First-principles data

At the r²SCAN level, NbW3CN3 (P3m1) shows a density of states N(E) averaged over approximately EF ± 0.2 eV of 0.372 states/eV per atom.

At the PET-MAD-S 1.6 (machine-learned potential) level, Sn2ZrF8 (#12) (remark: doubtful: it includes the strain energy of another functional's geometry) shows a formation energy per atom of -3.14 eV per atom.

At the rVV10 level, Sn3CuO4 (#38) shows a bulk elastic modulus of 35 GPa.

At the HSE level, 4H-SiC (P63mc) shows a calculated lowest direct bandgap of 4.404 eV. Measurements on SiC (cubic, F-43m) find a smallest direct gap of 6.0 eV (300 K).

According to PBEsol+SOC, Eu2Cu2In (Immm) has a net magnetization of 2.76 Bohr magnetons per atom.

According to MACE-MPA-0 (machine-learned potential), MoAgNi2 (#25) has a lowest zone-center optical phonon frequency (negative if imaginary) of 62.96 cm⁻¹.

At the r²SCAN level, Cs2Ag2TiSe4 (#21) shows a static dielectric constant ε0 of 8.8.

According to GGA-PBEsol, ordered Rb0.5K1.5S (#115) has a static dielectric constant ε0 of 6.3.

At the mTASK level, NaCaHgSb (#216) shows a hole effective mass (harmonic mean over directions) of 0.172 m_e.

At the rVV10 level, TiPt2S2Se4 (P3m1) shows a stiffness matrix element C33 of 39.13 GPa, a stiffness matrix element C44 of 17.57 GPa and a ν (Hill average) of 0.265.

According to GGA-PBEsol, CoPtAl5 (Cm) has a volume of 14.2 Å³ per atom.

At the PBEsol+D3 level, Mg2B (#164) (remark: doubtful: it includes the strain energy of another functional's geometry) shows a formation energy per atom of -0.07 eV per atom.

According to r²SCAN, Fe3Ge (#225) has a lowest zone-center optical phonon frequency (negative if imaginary) of 197.8 cm⁻¹.

According to GW (G0W0 from PBEsol), BaTi2O5 (#5) has a calculated lowest direct bandgap of 4.672 eV.

According to GGA-PBEsol, TaW2Ti (#6) has an electrical resistivity at 300 K of 15.5 uOhm cm.

According to HSE, ordered CdAl0.75Ga0.25AsO (#1) (at the lattice parameters of Mg4Al3GaAs4O4) has a calculated Eg of 1.35 eV.

According to GAM, chalcopyrite MgSiP2 has a formation energy per atom of -0.21 eV per atom.

According to DFT-LDA, BeZn3Te4 (#115) has a volume of 25.7 Å³ per atom.

According to HSE06+D3(BJ), ordered HfS0.5SeTe0.5 (#156) has a formation energy per atom of -1.47 eV per atom.

At the GGA-PBEsol level, TlMgGaCl6 (#149) shows a stiffness matrix element C13 of 15.43 GPa, a stiffness matrix element C33 of 24.02 GPa, a stiffness matrix element C44 of 8.91 GPa, a ν (Hill average) of 0.320, an aggregate compressional wave velocity VP of 3.183 km/s and a S-wave velocity of the polycrystalline material of 1.640 km/s.

At the r²SCAN level, SnTaSbO6 (#5) shows a formation energy per atom of -2.11 eV per atom.

At the HSE level, Al4BNPAs3 (#8) shows a calculated Eg of 0.49 eV.

At the vdW-DF-C09 level, RhNi2Al3 (#123) shows a density of states N(E) averaged over approximately EF ± 0.2 eV of 0.392 states/eV per atom.

According to HISS, BaGa2PbO6 (R-3) has a volume of 15.2 Å³ per atom.

At the GGA-PBEsol level, InGaAl4N3P3 (#8) (+3% uniaxial deformation along [100]) shows a lowest zone-center optical phonon frequency (negative if imaginary) of 88.22 cm⁻¹.

At the GGA-PBEsol level, NaSe (Cmce) shows a volume of 23.3 Å³ per atom.

At the vdW-DF-cx level, MgHg2ZnS4 (P3m1) shows a calculated lowest direct bandgap of 0.302 eV.

According to GGA-PBEsol, ZrWSi (#69) has a bulk elastic modulus of 198 GPa.

At the BEEF-vdW level, LiTiPdTl (#216) (at the lattice parameters of LiTiPdAl) shows a calculated Eg of 0.62 eV.

At the GGA-PBEsol level, Hf4AlC2Te (#187) shows a formation energy per atom of -0.80 eV per atom.

At the GGA-PBEsol level, ordered CsK1.5Na0.5H2Cl (#5) shows a static dielectric constant ε0 of 6.2.

At the SevenNet-0 (machine-learned potential) level, Fe6ZnGe (P4/mmm) (+1.6% biaxial strain in the (001) plane) shows an E(ε) − E(0) of 2.285 meV atom⁻¹ and an average of the two in-plane principal stresses (tension taken as positive) of 1.784 GPa.